{"compound": "monoclinic HfO2", "space_group": "P21/c, no. 14", "system": "Si–O defect pair (Si_Hf–O_i), ground-state structure at each charge state q", "method": "DFT-HSE06", "remark": "not checked against measurements", "relaxation volume (charge 0) [Å³]": 5.2, "slope of the formation energy with tensile biaxial strain in the (001) plane (charge 0) [meV/%]": 22, "slope of the formation energy with tensile strain under uniaxial stress along [100] (charge 0) [meV/%]": 30}
{"compound": "InGaZnO4", "space_group": "P2/m", "system": "vacancy of In next to interstitial H, with its cations ordered, in its lowest form at each charge", "method": "HSEsol", "remark": "not checked against measurements", "relaxation volume (charge -2, Fermi level at the valence band top) [Å³]": 0.0, "relaxation volume (charge -2, Fermi level at the conduction band bottom) [Å³]": -7.3, "slope of the formation energy with tensile biaxial strain in the (001) plane (charge -2, Fermi level at the valence band top) [meV/%]": -32, "slope of the formation energy with tensile strain under uniaxial stress along [100] (charge -2, Fermi level at the valence band top) [meV/%]": 16}
{"compound": "3C-SiC", "space_group": "F-43m", "system": "vacancy of C next to a vacancy of Si, in its lowest form at each charge", "method": "DFT-HSE06", "remark": "not checked against measurements", "relaxation volume (charge -1, Fermi level at the valence band top) [Å³]": -1.2, "relaxation volume (charge -1, Fermi level at the conduction band bottom) [Å³]": -0.8, "slope of the formation energy with tensile biaxial strain in the (001) plane (charge -1, Fermi level at the valence band top, minimum over orientations) [meV/%]": -25, "slope of the formation energy with tensile biaxial strain in the (001) plane (charge -1, Fermi level at the valence band top, maximum over orientations) [meV/%]": 48, "slope of the formation energy with tensile strain under uniaxial stress along [110] (charge -1, Fermi level at the valence band top, minimum over orientations) [meV/%]": -21, "slope of the formation energy with tensile strain under uniaxial stress along [110] (charge -1, Fermi level at the valence band top, maximum over orientations) [meV/%]": 53}
{"compound": "Si", "system": "substitutional Cl dopant (Cl_Si), ground-state structure at each charge state q", "method": "DFT-HSE06", "remark": "the spin is unsure", "relaxation volume (charge +1, Fermi level at the valence band top) [Å³]": 10.9, "relaxation volume (charge +1, Fermi level at the conduction band bottom) [Å³]": 8.0, "slope of the formation energy with tensile biaxial strain in the (001) plane (charge +1, Fermi level at the valence band top, minimum over orientations) [meV/%]": -111, "slope of the formation energy with tensile biaxial strain in the (001) plane (charge +1, Fermi level at the valence band top, maximum over orientations) [meV/%]": -28, "slope of the formation energy with tensile strain under uniaxial stress along [110] (charge +1, Fermi level at the valence band top, minimum over orientations) [meV/%]": -52, "slope of the formation energy with tensile strain under uniaxial stress along [110] (charge +1, Fermi level at the valence band top, maximum over orientations) [meV/%]": 13}